Simulation summary

Task: estimate the r2SCAN result for CsTl2(CO3)2 [P-1].
Answer: Cs 5p orbital occupancy per atom 6.0, centroid of the occupied Cs 5p PDOS (EF = 0) -7.08 eV, Tl 6s orbital occupancy per atom 1.5, centroid of the occupied Tl 6s PDOS (EF = 0) -3.85 eV, Tl 6p orbital occupancy per atom 0.8 and centroid of the occupied Tl 6p PDOS (EF = 0) -4.41 eV

Task: estimate the r2SCAN result for triclinic Ag₄Au₃In₂ [P1̄, triclinic].
Answer: In 5p orbital occupancy per atom 2.5 and centroid of the occupied In 5p PDOS (EF = 0) -3.79 eV

Q: What does r²SCAN+rVV10 give for triclinic C₄H₁₁NO₆P₂ [P1̄, triclinic]?
A: The C 2p orbital occupancy per atom is 3.0, the occupied C 2p band center relative to the valence band maximum is -3.85 eV, the H 1s orbital occupancy per atom is 0.6, the occupied H 1s band center relative to the valence band maximum is -5.30 eV, the P 3p orbital occupancy per atom is 1.3 and the occupied P 3p band center relative to the valence band maximum is -5.26 eV.

Q: What does r²SCAN+rVV10 give for Tl2PuSe3 [P21/m]?
A: The Se 4p orbital occupancy per atom is 4.4 and the occupied Se 4p band center relative to the valence band maximum is -2.03 eV.

Task: estimate the r2SCAN result for tetragonal IrCuIn₄ [P4/mmm, tetragonal].
Answer: Ir 5d orbital occupancy per atom 8.2, centroid of the occupied Ir 5d PDOS (EF = 0) -2.34 eV, Cu 3d orbital occupancy per atom 9.7, centroid of the occupied Cu 3d PDOS (EF = 0) -3.43 eV, In 5s orbital occupancy per atom 1.1 and centroid of the occupied In 5s PDOS (EF = 0) -5.77 eV

Q: What does r2SCAN give for hexagonal LaAuCd [P6̄2m, hexagonal]?
A: The La 5d orbital occupancy per atom is 2.5, the centroid of the occupied La 5d PDOS (EF = 0) is -2.18 eV, the La 4f orbital occupancy per atom is 0.2, the centroid of the occupied La 4f PDOS (EF = 0) is -1.73 eV, the Au 5d orbital occupancy per atom is 9.6 and the centroid of the occupied Au 5d PDOS (EF = 0) is -4.94 eV.

Task: estimate the r²SCAN+U result for trigonal PbScPuO₆ [P3̄1c, trigonal].
Answer: Pb 6s orbital occupancy per atom 1.8, occupied Pb 6s band center relative to the valence band maximum -5.20 eV, Pb 6p orbital occupancy per atom 0.7, occupied Pb 6p band center relative to the valence band maximum -3.33 eV, Sc 3d orbital occupancy per atom 1.1 and occupied Sc 3d band center relative to the valence band maximum -2.75 eV

Q: What does r2SCAN give for orthorhombic AmBO₃ [Pnma, orthorhombic]?
A: The O 2p orbital occupancy per atom is 4.8 and the occupied O 2p band center relative to the valence band maximum is -4.23 eV.

Task: estimate the r2SCAN result for orthorhombic CoUS₃ [Pnma, orthorhombic].
Answer: Co 3d orbital occupancy per atom 7.7, centroid of the occupied Co 3d PDOS (EF = 0) -1.82 eV, U 6d orbital occupancy per atom 2.4, U 5f orbital occupancy per atom 2.9, centroid of the occupied U 5f PDOS (EF = 0) -1.06 eV and S 3p orbital occupancy per atom 4.5

Task: estimate the r2SCAN result for Nb4FeGa [P4/mcc].
Answer: Nb 4d orbital occupancy per atom 4.2, centroid of the occupied Nb 4d PDOS (EF = 0) -1.94 eV, Fe 3d orbital occupancy per atom 6.7, centroid of the occupied Fe 3d PDOS (EF = 0) -2.64 eV, Ga 4s orbital occupancy per atom 1.0 and centroid of the occupied Ga 4s PDOS (EF = 0) -7.14 eV

Task: estimate the r²SCAN+rVV10 result for orthorhombic La₃CTe [Pnma, orthorhombic].
Answer: La 5d orbital occupancy per atom 2.2, La 4f orbital occupancy per atom 0.2, centroid of the occupied La 4f PDOS (EF = 0) -1.72 eV, C 2p orbital occupancy per atom 3.1, centroid of the occupied C 2p PDOS (EF = 0) -1.82 eV and Te 5s orbital occupancy per atom 1.6

Q: What does r2SCAN give for Ti3Fe8Pt [P3m1]?
A: The Ti 3d orbital occupancy per atom is 2.9, the centroid of the occupied Ti 3d PDOS (EF = 0) is -2.08 eV, the Fe 3d orbital occupancy per atom is 6.8, the centroid of the occupied Fe 3d PDOS (EF = 0) is -2.64 eV, the Pt 5d orbital occupancy per atom is 9.0 and the centroid of the occupied Pt 5d PDOS (EF = 0) is -3.86 eV.